Computed values

formula; space group; case; functional; remark; result
C22H8NiO6S12; No. 14; external pressure of 3 GPa; DD-RSH-CAM; -; calculated minimum direct band gap 1.018 eV
SbIn3Te6; No. 11; -; HSEsol; -; calculated band gap 0.83 eV
Ta2Ru5Co; No. 123; +3% biaxial (100) strain at constant perpendicular cell length; BEEF-vdW; -; electronic DOS in a window of about ±0.2 eV centered on the Fermi energy 1.274 states/eV per atom
MgTiO3; P4mm; -; MS2; doubtful; electron effective mass m* 1.01 m0
AlBN2; No. 25; external pressure of 4 GPa; r2SCAN+rVV10; -; average volume per atom 9.9 Å³ per atom
Rb3KCu2As2; Pm; on the lattice of Rb3KCu2P2; BEEF-vdW; -; calculated band gap 1.12 eV
MgNa2SnS4; I-4; on the lattice of MgNa2SnSe4; GGA-PBEsol; -; Debye temperature from elastic constants 223.1 K
bismuth selenide chloride (BiSeCl); No. 11; -; PBE0; -; calculated band gap 2.44 eV